DFT-r2SCAN predicts that LiPd<sub>4</sub>P<sub>2</sub> (Cmmm) has a N(E<sub>F</sub>) of 0.32 per eV per atom.